Calculated properties

crystal	system	method	remark	surface stress along the 5.09 Å cell edge (tensile positive) [N/m]	τ_⊥ (surface stress normal to the 5.09 Å cell edge, tension positive) [N/m]	shear surface stress abs(f_12) (axis 1 along the 5.09 Å lattice vector) [N/m]
a free-standing (011) film of 16 cation layers cut from monoclinic (P21/c) HfO2	bare	r2SCAN+rVV10	not checked against measurements	-1.57	2.17	0.33